At the r2SCAN level, rhombohedral CsPt4O8 (R-3m, no. 166) shows a zz component of the Cs electric-field-gradient tensor in its principal axis system of -8.11 ×10²¹ V/m², a Cs-site field-gradient asymmetry parameter of 0.00, an abs(CQ) for Cs of 0.673 MHz and a position of the highest-frequency peak in the cesium NQR spectrum of 0.144 MHz. At the r2SCAN level, orthorhombic ScIrAl2 (Cmcm, no. 63) shows a zz component of the Sc electric-field-gradient tensor in its principal axis system of -5.69 ×10²¹ V/m², a Sc-site field-gradient asymmetry parameter of 0.75, an abs(CQ) for Sc of 30.3 MHz, a position of the highest-frequency peak in the scandium NQR spectrum of 6.10 MHz, a zz component of the Al electric-field-gradient tensor in its principal axis system of 2.12 ×10²¹ V/m² and an Al-site field-gradient asymmetry parameter of 0.28.